At the HISS level, a-In-La-O (In:La = 5:1) containing an H_i defect (site-averaged value) (remark: a learned potential made the glass; leaves out levels buried in the valence band, so may be too shallow) shows a filled Kohn-Sham level of H relative to the conduction band minimum (charge -1) of -2.73 eV. At the HISS level, H_i in a-In-W-Zn-O (In:W:Zn = 3:1:2) (site-averaged value) (remark: a learned potential made the glass; leaves out levels buried in the valence band, so may be too shallow) shows a filled Kohn-Sham level of H relative to the conduction band minimum (charge -1) of -3.44 eV.